Simulation summary

Sr7V8O24 [Pm-3m] / r2SCAN meta-GGA / total magnetic moment per atom 0.00 μB per atom
NaRhF4 [Pnna] / r2SCAN meta-GGA / V/N 13.4 Å³/atom